Calculated properties

hydroxylated monoclinic HfO2(-111), with 2.3 terminal OH and 2.3 bridging OH per nm², surface Hf atom (bonded to 6 O, and to N of the adsorbate; 1.8 Å below the adsorbate-free surface's top heavy atom) beside intact adsorbed HNMe2, coverage 0.76 per nm² by r²SCAN+rVV10 => shortest Hf–O bond length 2.08 angstrom, length of the longest hafnium–oxygen bond 2.25 angstrom, hafnium–nitrogen bond distance to the adsorbate 2.43 angstrom
the reaction 2 Ru(C6H6)(chd)(g) + 9 SiH2Cl2(g) → Ru2Si3(s) + 4 C6H6(g) + 6 SiHCl3(g) + 8 H2(g), chd: 1,3-cyclohexadiene by CCSD(T) with measured sublimation enthalpies and rev-vdW-DF2's formation energy of the solid => change in enthalpy on reaction, ΔH, at 298 K -5.74 eV
O vacancy with 2 Al in place of 2 Hf beside it near the interface of monoclinic HfO2(001) on amorphous SiO2, 0.7 Å from interface 1 in m-HfO₂ by DFT-HSE06 (remark: one site in one model; this method missed its lab check) => CTL (+2/0) relative to the m-HfO₂ VBM 1.30 eV, CTL (0/-2) relative to the m-HfO₂ VBM 5.30 eV
gas-phase dissociative ionization e⁻ + GeH3(OMe) → GeH2(OMe)⁺ + H + 2 e⁻ by PBE0-D3(BJ)//ωB97X-D3(BJ) (remark: not checked against measurements) => reaction threshold energy from thermochemistry at 0 K 10.69 eV
hydrogenated amorphous silicon carbide (SiC:H) with 42% H (modelled as Si40C44H60), reaction Si-Si + H2 → Si-H + H-Si of one molecule with one Si-Si bond, at one 2.4 Å bond picked for a low transition state, with the attacked Si bonded to 3 C and 1 Si, and the leaving Si to 3 C and 1 Si at angles of 96°, 101° and 118° to the bond by r²SCAN+rVV10 (remark: this method missed its lab check on reaction energies; the glass is a bond-switching model) => reaction Gibbs energy at 25 °C and 1 bar partial pressure of each gas 0.87 eV, reaction Gibbs energy at 400 °C and 1 bar partial pressure of each gas 1.38 eV, reaction Gibbs energy at 900 °C and 1 bar partial pressure of each gas 2.08 eV
Sc atom inserted into amorphous SiO₂, charge state +1, averaged over cells by HSE06 on r²SCAN geometries (remark: the same calculation in r2SCAN missed its lab check; a learned potential made the glass; an electronic state is unsure; a lower path may be missing) => Em (10 Å, from lowest-energy site) 3.08 eV
solid W(C5H5)(CF3)(CO)3 (CF3 has SMILES F[C-](F)F), molecular crystal, space group P1, 1 formula unit per primitive cell, hypothetical packing copied from the Mo analogue by r²SCAN+rVV10//rev-vdW-DF2 (remark: the same calculation in rev-vdW-DF2 missed its lab check on differences between like compounds) => sublimation energy at 0 K without ZPE 108.8 kJ mol⁻¹, molar sublimation enthalpy Δ_subH_m(298 K) 103.9 kJ mol⁻¹
hcp Ru asymmetric 86° GB (8 -9 1 5)/(4 -3 -1 -15) with interstitial O, ML-potential energy ranking 42 of 143 (1 = lowest energy), solute loading 0.97 atoms per nm² by DFT-r2SCAN => shortest O–Ru interatomic distance 1.97 angstrom, Bader charge of the O solute -0.99 e, O solute Voronoi volume 11.2 Å³
aqueous half-reaction [VO(OH)(H2O)4]²⁺ + e⁻ ⇌ [VO(OH)(H2O)4]⁺ by r²SCAN-D4/SMD//B3LYP-D4 with 12 explicit outer waters (remark: the method's mean absolute error on like measurements is 0.30 V) => standard potential E° vs. SHE 0.63 V
Si2CN4 (Aea2), Na on C's site by DFT-r2SCAN (remark: this charge state isn't settled) => d_min(Na–N), q = 0 2.27 angstrom, Na displacement from the ideal lattice site, charge state 0 2.51 angstrom, d_min(Na–N), q = -1 2.31 angstrom, Na displacement from the ideal lattice site, charge state -1 2.19 angstrom, d_min(Na–N), q = -3 2.32 angstrom, Na displacement from the ideal lattice site, charge state -3 2.22 angstrom
the transition state of the gas-phase ligand exchange TiI4 + BCl3 → TiClI3 + BCl2I, singlet path, step 1 of 2 by ωB97X-D3(BJ) => abs(ν_imag) 97 cm-1, net Hirshfeld charge on the first reactant moiety 0.04 e
vacant O site near the boundary between non-crystalline SiO₂ and non-crystalline InGaZnO₄ (model 2), distance to interface 1 = 6.6 Å, in a-InGaZnO₄, nearest neighbors 3 × Ga, 1 × In by DFT-HSE06 (remark: one site in one model; a nearby site is lower; a lower state of another sort isn't counted; a lower structure may be missing; this method missed its lab check) => effective correlation energy U for defect charge q = +1 -0.57 eV